When interstitial Sb in amorphous Ru₈₀P₂₀ (relaxation started from the biggest holes in the network, averaged over sites) is calculated with RPBE on r2SCAN geometries (remark: not checked against measurements; a learned potential made the glass; other atoms move most in some hops), the saddle-point solution energy of the lowest-barrier hop vs. bulk Sb is 2.33 eV.
We ran r²SCAN on an extra Zr atom in amorphous Ni55W45 (relaxed from the largest voids, mean over sites) (remark: not checked against measurements; a learned potential made the glass; other atoms move most in some hops) and found that its saddle-point solution energy of the lowest-barrier hop vs. bulk Zr is 2.56 eV.
When an extra Re atom in amorphous Ni55W45 (relaxed from the largest voids, mean over sites) is calculated with RPBE on r2SCAN geometries (remark: not checked against measurements; a learned potential made the glass; other atoms move most in some hops), the saddle-point solution energy of the lowest-barrier hop vs. bulk Re is 2.67 eV.
When interstitial Ga in amorphous Ta₄₀W₃₅Si₂₅ (relaxation started from the biggest holes in the network, averaged over sites) is calculated with PBEsol on r2SCAN geometries (remark: the same calculation in r2SCAN missed its lab check; a learned potential made the glass; other atoms move most in some hops; some hops don't start from their lowest state; an estimate, as the glass settled further at some sites; the glass settled further at some sites; single hops understate the barrier to diffusion), the saddle-point solution energy of the lowest-barrier hop vs. bulk Ga is 1.78 eV.
When interstitial Be in amorphous Ni₅₀Zr₅₀ (relaxation started from the biggest holes in the network, averaged over sites) is calculated with RPBE on r2SCAN geometries (remark: not checked against measurements; a learned potential made the glass; other atoms move most in some hops), the saddle-point solution energy of the lowest-barrier hop vs. bulk Be is 0.51 eV.
We ran RPBE on r2SCAN geometries on interstitial Ru in amorphous Ta₅₀N₃₂O₁₈ (relaxation started from the biggest holes in the network, averaged over sites) (remark: the same calculation in r2SCAN missed its lab check; a learned potential made the glass; an estimate, as the glass settled further at some sites; other atoms move most in some hops; the glass settled further at some sites; single hops understate the barrier to diffusion) and found that its saddle-point solution energy of the lowest-barrier hop vs. bulk Ru is 2.44 eV.
When an extra Al atom in amorphous Ta40W35Si25 (relaxed from the largest voids, mean over sites) is calculated with RPBE on r2SCAN geometries (remark: the same calculation in r2SCAN missed its lab check; a learned potential made the glass; some hops end in hardly any well; other atoms move most in some hops; some hops don't start from their lowest state; an estimate, as the glass settled further at some sites; the glass settled further at some sites; single hops understate the barrier to diffusion), the saddle-point solution energy of the lowest-barrier hop vs. bulk Al is 1.82 eV.
When an extra In atom in amorphous Ti37Al27C36 (relaxed from the largest voids, mean over sites) is calculated with RPBE on r2SCAN geometries (remark: the same calculation in r2SCAN missed its lab check; a learned potential made the glass; other atoms move most in some hops; an estimate, as the glass settled further at some sites; single hops understate the barrier to diffusion), the saddle-point solution energy of the lowest-barrier hop vs. bulk In is 2.58 eV.
When an extra Ru atom in amorphous W50Si20N30 (relaxed from the largest voids, mean over sites) is calculated with PBEsol on r2SCAN geometries (remark: the same calculation in r2SCAN missed its lab check; a learned potential made the glass; an estimate, as the glass settled further at some sites; single hops understate the barrier to diffusion), the saddle-point solution energy of the lowest-barrier hop vs. bulk Ru is 1.69 eV.
We ran r²SCAN on interstitial La in amorphous Ta₄N₅ (relaxation started from the biggest holes in the network, averaged over sites) (remark: this method missed its lab check; a learned potential made the glass; other atoms move most in some hops; an estimate, as the glass settled further at some sites; single hops understate the barrier to diffusion) and found that its saddle-point solution energy of the lowest-barrier hop vs. bulk La is 1.48 eV.
When interstitial Y in amorphous TiN (relaxation started from the biggest holes in the network, averaged over sites) is calculated with r²SCAN (remark: this method missed its lab check; a learned potential made the glass; an estimate, as the glass settled further at some sites; single hops understate the barrier to diffusion), the saddle-point solution energy of the lowest-barrier hop vs. bulk Y is 1.86 eV.
When an extra Sb atom in amorphous Ta4N5 (relaxed from the largest voids, mean over sites) is calculated with r²SCAN (remark: this method missed its lab check; a learned potential made the glass; an estimate, as the glass settled further at some sites; single hops understate the barrier to diffusion), the saddle-point solution energy of the lowest-barrier hop vs. bulk Sb is 4.33 eV.
When interstitial Hf in amorphous Ta₅₀Si₂₀N₃₀ (relaxation started from the biggest holes in the network, averaged over sites) is calculated with PBEsol on r2SCAN geometries (remark: the same calculation in r2SCAN missed its lab check; a learned potential made the glass; other atoms move most in some hops; an estimate, as the glass settled further at some sites; a lower path may be missing; single hops understate the barrier to diffusion), the saddle-point solution energy of the lowest-barrier hop vs. bulk Hf is 2.01 eV.
We ran RPBE on r2SCAN geometries on interstitial Zr in amorphous W₂C (relaxation started from the biggest holes in the network, averaged over sites) (remark: the same calculation in r2SCAN missed its lab check; a learned potential made the glass; a lower path may be missing; an estimate, as the glass settled further at some sites; other atoms move most in some hops; single hops understate the barrier to diffusion) and found that its saddle-point solution energy of the lowest-barrier hop vs. bulk Zr is 2.61 eV.
We ran r²SCAN on interstitial Ga in amorphous Ru₇₀Ta₃₀ (relaxation started from the biggest holes in the network, averaged over sites) (remark: not checked against measurements; a learned potential made the glass; other atoms move most in some hops) and found that its saddle-point solution energy of the lowest-barrier hop vs. bulk Ga is 1.01 eV.